Simulation summary

Formula & System & Method & Maximum Br–Ga–S valence angle [deg] \\
\hline
gaseous GaBr3(SMe2) & name: tribromo(dimethyl sulfide)gallium & ωB97X-D3(BJ) & 103 \\